Calculated properties

SiO2 on Si(001), Si atom (bonded to 1 H at 1.49 Å and 3 Si at 2.31 to 2.53 Å; 3.9 Å from the defect's centre; 0.9 Å into the Si from the interface) at a regular Si-Si bond with added H (charge -1; 0.3 Å into the amorphous SiO2 from the interface) in a stack; r²SCAN ΔSCF on HSE06 geometries (remark: atoms' shifts narrowly missed their lab check; one small model of the interface; the passivant doesn't stay bonded at the defect; the frozen core made Si's shifts 12% too large in test molecules); Si 2p chemical shift relative to the same atom in the absence of the defect: -1.13 eV
α-cristobalite SiO2(101) with 4.9 single silanols per nm², reaction O-InMe2* + N2O → O-InMe(OMe)* + N2 (oxidant's insertion; following O-H* + InMe3 → O-InMe2* + CH4; the grafted In is bonded to one O and one OH of the surface), 1.63 nm² cell; transition-state theory on rev-vdW-DF2//r²SCAN+rVV10 (remark: not checked against measurements); log10 of the first-order rate constant in s⁻¹ for barrier crossing from the adsorbed state at 300 °C: -4.2; log10 of the first-order rate constant in s⁻¹ for barrier crossing from the adsorbed state at 400 °C: -1.8
amorphous Ga-Zn oxide (Ga:Zn = 5:1), O atom (neighbours Ga at 1.89 Å (which has 4 O), Ga at 1.90 Å (4 O), Ga at 2.02 Å (5 O), Ga at 2.05 Å (5 O); 3.69 Å from the defect) at an O vacancy (charge +2; the missing O was bonded to 3 Ga; nearest metals Ga at 1.8 Å, Ga at 1.9 Å, Ga at 2.6 Å, Ga at 3.2 Å and Ga at 3.3 Å), 1 eV broadening, energy scale calibrated to ZnO's measured peak; r²SCAN with half a core hole (remark: not checked against measurements; a learned potential made the glass; includes a lasting rearrangement of the glass); O K-edge XAS cross section at the maximum of the sole peak: 1.61 Mb
amorphous In-Ga-Zn-O (In:Ga:Zn = 3:2:1), Zn atom (bonded to 4 O; 3.38 Å from the defect) at interstitial H (charge -1; as H on metal; nearest metals Zn at 1.7 Å, In at 2.0 Å, Ga at 3.0 Å, In at 3.3 Å and Zn at 3.4 Å); HSE06 on r²SCAN geometries (remark: such values missed their lab check; a learned potential made the glass; usually not the lowest form at this charge; includes a lasting rearrangement of the glass); nuclear quadrupole coupling constant C_Q of ⁶⁷Zn: 15.3 MHz
indium phosphide (No. 216), ordered alloy with C substituting for 1 of 8 In atoms, In7CP8 (R3m), uncharged cell, stretched in the [111] direction with all other strains free to relax; RPBE (remark: not checked against measurements; may be of another magnetic state; the cell distorts with no load, and only one orientation of that was followed; earlier instabilities weren't tested); ideal strength in tension (first peak of the true stress vs. strain curve): 6.35 GPa; engineering strain corresponding to the ideal tensile strength: 15 %; change in ideal tensile strength relative to the pure host: -31.6 %
amorphous In-Ga-O with In:Ga = 2:1, Ga atom (neighbours O at 1.82, 1.85, 2.09 and 2.10 Å; H at 1.55 Å; nearest metal In at 3.20 Å; 1.55 Å from the defect) at an O vacancy holding one H (charge -1; as H on metal; the missing O was bonded to 1 In and 2 Ga; nearest metals Ga at 1.7 Å, Ga at 1.9 Å, In at 1.9 Å, In at 3.2 Å and In at 3.3 Å); LAK on r²SCAN geometries (remark: such values missed their lab check; a learned potential made the glass; it may ionize in a larger cell; metals trap two of the electrons, and in HSE06 such forms are almost never as stable as charge +1); quadrupole interaction constant C_Q of the ⁷¹Ga nucleus: -34.0 MHz; electric field gradient asymmetry parameter: 0.78
aqueous conversion of [Ce(H3SiO4)2(OH)(H2O)4] (distorted capped trigonal prismatic, doublet, ligand bound by 2 O, protonated at O ×6) to [Ce(H2SiO4)(H3SiO4)(H2O)6] (dodecahedral, doublet, ligand bound by 2 O, protonated at O ×5), balanced by liquid water; ligand, in any protonation state: silicate; LC-ωPBE-D3(BJ)/SMD//B3LYP-D4 with no outer waters (remark: not checked against measurements); standard Gibbs energy change (ΔG°, 25 °C): 17.1 kJ mol⁻¹
tungsten substituting for gallium near the interface of amorphous HfO2 on amorphous InGa3Zn2O8, a-InGa3Zn2O8 side, 0.9 Å from interface 2, site with 4 O nearest neighbors; DFT-HSE06 (remark: one site in one model; one charge is only metastable; a charge may be bound only by the small cell; includes rebonding); energy of the vertical -1 → 0 charge transition level measured from the valence band edge of amorphous InGa3Zn2O8: 2.86 eV; E_rel (q: -1 → 0, after the vertical transition): 1.34 eV; 1D configuration coordinate offset ΔQ, charge states 0/-1: 5.5 amu^½ Å
pristine (101) facet of anatase TiO2, Si atom (bonded to H and 3 Cl) of intact adsorbed SiHCl3, at a coverage of 0.86/nm²; PBEsol ΔSCF on r²SCAN+rVV10 geometries (remark: not checked against measurements; at best metastable, as a reacted form is lower); Si 2p3/2 BE relative to that of Si coordinated to H and 3 Cl in SiHCl3 vapor: -0.69 eV
amorphous In-Ga-O with In:Ga = 1:5, O atom (bonded to 3 Ga at 1.83 to 1.98 Å), pristine, quenched model 3; r²SCAN with semicore states (remark: such values missed their lab check; a learned potential made the glass); nuclear quadrupole coupling constant C_Q of ¹⁷O: 4.70 MHz
bare monoclinic HfO2(001), surface Hf atom (bonded to 5 O and H, and to Si of the adsorbate; 0.9 Å below the adsorbate-free surface's top heavy atom) beside intact adsorbed SiHMe3, coverage 0.95 per nm²; HSE06 ΔSCF on r²SCAN+rVV10 geometries (remark: its lab check passed, but had no case like this; the surface is metastable, as it has a lower form; at best metastable, as a reacted form is lower; less sure for a transition metal in a compound); ΔE_B(Hf 4f7/2) relative to the substrate line: 0.02 eV
Si on C's site near the interface of nitrided SiO2 on 4H-SiC(11-20), 6.8 Å into the 4H-SiC from interface 2, at a site bonded to 4 Si; DFT-r2SCAN (remark: one site in one model; shallow levels aren't counted); stable charge state at the VBM of 4H-SiC: 1 e; defect charge state with the Fermi level at the conduction band edge of 4H-SiC: 0.00 e
adsorbate-free Mo(110), one impact of a neutral 50 eV Ar atom, incidence angle 55° from the surface normal, impact parameters 1.28 and 1.59 Å to two top-layer Mo atoms, slab at 0 K, depth measured from the topmost host atom, positive inward; r²SCAN molecular dynamics (remark: one trajectory, not a mean); projectile depth d(t = 0.8 fs): -4.18 Å; projectile depth d(t = 5 fs): -3.80 Å; projectile depth d(t = 9.2 fs): -3.43 Å; projectile depth d(t = 13.4 fs): -3.06 Å; projectile depth d(t = 17.6 fs): -2.69 Å; projectile depth d(t = 21.8 fs): -2.32 Å
monoclinic zirconia (No. 14), hydrogen in an interstitial position neighboring lanthanum on the zirconium site, charge -1, spin 1/2, about C1 symmetry, nucleus: Zr with 7 O at 2.06 to 2.28 Å, 3.58 Å from the atom with the most spin; DFT-HSE06 (remark: hardly checked against measurements for such a metal; this charge is never the stable one; much of the isotropic part may be the PAW potential's error; the isotropic part is numerically unsure by about 3 MHz; the orbital term is left out, and may be large; the isotropic part lacks core polarization); ⁹¹Zr principal hyperfine coupling constant of smallest magnitude: -8.00 MHz; ⁹¹Zr hyperfine interaction tensor eigenvalue of second-largest magnitude: -9.62 MHz; A(⁹¹Zr) principal value (largest in magnitude): -10.3 MHz
V2AlC (P63/mmc), MAX-phase structure, in tension along [2-1-10], other stresses relaxed; DFT-r2SCAN (remark: run without spin, though a magnetic state lies lower at the highest stress); ε_trans (⊥ load, ⊥ [0001]) at ε_axial = +15%: -2.1 %; ε_trans (⊥ load, ⊥ [0001]) at ε_axial = +17.5%: -2.1 %
thermal ALD of Mo5Si3 on Si-terminated Mo5Si3(110) from Mo(CO)6, then SiH4, doses: 10 Pa for 2 s then 100 Pa for 10 s, with 5 s purges; a mean-field microkinetic model on optB88-vdW//rev-vdW-DF2 (worse than guessing on published processes) (remark: this model missed its lab check; growth from the precursor alone may be false; the model has no sink for the precursor's carbon, so any that stays limits growth; unlimited, CVD-like growth from an endless supply of gas, off the film's composition, with solid SiC favoured); net GPC (Mo, 300 °C): 0.45 atoms/nm²; net GPC (Si, 300 °C): 0.89 atoms/nm²